thermal ALD of Mo on Mo(110) from MoO2Br2, then CH3OH, doses: 10 Pa for 2 s then 100 Pa for 10 s, with 5 s purges; a mean-field microkinetic model on optB88-vdW//rev-vdW-DF2 (worse than guessing on published processes) (remark: this model missed its lab check; saturation is unsure, as dense layers rebuild the surface; no growth of Mo, with solid MoO2 favoured; that may be false, as this functional puts deposition too far uphill); net areal density of Mo atoms added per cycle at 300 °C: 0.00 atoms/nm²
thermal ALD of MoSi2 on Si-terminated hexagonal MoSi2(10-11) from MoH2Cp2, then SiH3N(CH3)2, doses: 10 Pa for 2 s then 100 Pa for 10 s, with 5 s purges; a mean-field microkinetic model on r²SCAN+rVV10//rev-vdW-DF2 (worse than guessing on published processes) (remark: this model missed its lab check; growth from the precursor alone may be false; the model has no sink for the precursor's carbon, so any that stays limits growth; saturation is unsure, as dense layers rebuild the surface; no growth of MoSi2, with solid C favoured; that may be false, as this functional puts deposition too far uphill; not yet steady); net areal density of Mo atoms added per cycle at 300 °C: 0.00 atoms/nm²; net areal density of Si atoms added per cycle at 300 °C: 0.00 atoms/nm²; net areal density of Mo atoms added per cycle at 400 °C: 0.016 atoms/nm²; net areal density of Si atoms added per cycle at 400 °C: 0.032 atoms/nm²